- β-Ge3N4 [P63/m], (0001) surface, 4.7 Å film: HSE06@PBE computed band gap 1.34 eV
- (100)-oriented o-HfO2 surface [Pca21], thickness t = 5.3 Å: LDA electron affinity 3.55 eV; vs lab value: HfO2 (phase not stated): electron affinity 2.7 eV
- (001)-oriented intermetallic Cu2NiSn surface [Cmcm], thickness t = 6.5 Å: RPBE work function 4.40 eV
- tungsten molybdenum oxide WMoO4 [Cm], sheet, 2 monolayers: PBE hole mass (harmonic mean over directions) 0.496 m_e
- HfZrTiNi3Sn3 [Cm]: r2SCAN+rVV10 (remark: doubtful: it includes the strain energy of another functional's geometry) energy of mixing from HfZr2Ni3Sn3 and HfTi2Ni3Sn3 in the Imm2 structure 6.361 meV/atom
- ruthenium nitride Ru2N [R-3m]: WC computed band gap 0.00 eV
- potassium platinum carbide K2PtC2 [P-3m1], (11-20) surface plane, thickness t = 5.1 Å: HSE06@PBE computed band gap 1.42 eV
- (111)-oriented cubic Ag2O surface [Pn-3m], thickness t = 8.1 Å: LDA computed smallest direct gap 0.598 eV; vs lab value: bulk Ag2O (Pn-3m): band gap 1.4 eV (direct, approximate)
- α-PbF2 [Pnma]: rVV10 (remark: doubtful: it includes the strain energy of another functional's geometry) energy of formation -2.53 eV/atom; vs lab value: formation enthalpy -677 kJ/mol (orthorhombic)
- (11-20)-oriented TiSiC2 surface [P63mc], thickness t = 6.4 Å: PBE ionization energy 4.16 eV
- YTh3 [Pm-3m]: PBEsol (remark: doubtful) mean Fermi velocity 3.333 10⁵ m/s
- intermetallic SnBi [I-4m2]: PBEsol volume 30.0 Å³/atom
- InTe, (001) film, about 9 Å thick, with Zn for the outermost In: r²SCAN density of states within about 0.2 eV of the Fermi level 0.313 states/eV per atom
- indium gallium aluminum nitride InGaAl2N4 [Cm]: HSE06 computed widest gap near the Fermi level 2.983 eV, computed gap between filled and empty levels 2.983 eV
- (100)-oriented InTaO2S2 surface [Cmmm], thickness t = 10.1 Å: SevenNet-l3i5 (machine-learned potential) surface energy 0.81 J/m2
- zirconium titanium niobium nitride Zr2Ti2NbN5 [C2/m], (100) surface plane, thickness t = 13.4 Å: PBEsol mean distance to the nearest neighbour 2.078 Å, distance between the film's outermost nuclei 12.21 Å, shortest distance between two atoms 1.903 Å
- potassium lutetium fluoride KLuF4 [R-3m], (11-20) surface plane, thickness t = 5.8 Å: HSE06@PBE computed smallest direct gap 8.972 eV
- (11-20)-oriented HfOTe surface [P3m1], thickness t = 5.3 Å: r²SCAN computed smallest direct gap 1.472 eV
- ZnCd3Te2Se2 [Cmm2]: PBEsol energy of formation -0.37 eV/atom
- magnesium mercury zinc oxide Mg2HgZnO4 [Amm2], (010) surface plane, thickness t = 15.9 Å: PBE surface energy 0.66 J/m2
- strontium platinum arsenide SrPtAs [P63/mmc], (11-20) surface plane, thickness t = 4.3 Å: PBE mean distance to the nearest neighbour 2.632 Å, distance between the film's outermost nuclei 3.050 Å, shortest distance between two atoms 2.407 Å
- (11-20)-oriented rosiaite-type PbSb2O6 surface, thickness t = 5.4 Å: PBE electron affinity 4.40 eV
- Si2GeSn [P3m1], Bi substituting for Sn (next to 3 Ge and 1 Si), 12.5% Bi: r²SCAN lattice constant a 4.088 Å, lattice constant c 13.46 Å, mean distance from the doped site to its 4 nearest neighbours 2.687 Å, change in volume per atom 0.720 %
- NaAuTe [P63/mmc], Sb substituting for Te, 1 in 8: PBE (remark: doubtful: it includes the strain energy of another functional's geometry) substitution energy 0.75 eV
- tin silicide SnSi2 [C2/m], As on the Sn site (next to 1 Si and 3 Sn), x_As = 25%: r²SCAN lattice constant a 17.38 Å, lattice constant b 4.045 Å, lattice constant c 8.237 Å, mean distance from the doped site to its 4 nearest neighbours 2.618 Å, change in volume per atom -2.912 %
- zirconium titanium oxide ZrTiO4 [Pmn21]: PBE lattice constant a 3.141 Å, lattice constant b 9.541 Å, lattice constant c 4.756 Å, density 4.732 g/cm³, mean distance to the nearest neighbour 2.002 Å, mean distance from Zr to its 6 nearest neighbours 2.101 Å; vs lab value: ZrTiO4 (orthorhombic, Pbcn): density 5.15 g/cm³ (theoretical density from unit cell)
- gallium aluminum sulfide GaAlS3 [C2/m]: PBEsol energy of formation -0.88 eV/atom
- (11-20)-oriented BeGeAs2 surface [R3m], thickness t = 5.7 Å: PBEsol surface energy 0.85 J/m2
- TaWO4 [Cmmm], (010) surface, 14.2 Å film: PBEsol (remark: doubtful: it includes the strain energy of another functional's geometry) surface energy 1.41 J/m2
- Pt3Se4Te2 [P3m1], Cl on the Se site (site 1 of 4), 1 of 16 replaced: optB88-vdW density of states within about 0.4 eV of the Fermi level 0.323 states/eV per atom
- (10-11)-oriented GeP3 surface [R-3m], thickness t = 15.4 Å: PBEsol surface energy 0.57 J/m2
- InAl3 [Pmmm], (110) surface, 9.6 Å film: PET-OMat-S (machine-learned potential) surface energy 0.50 J/m2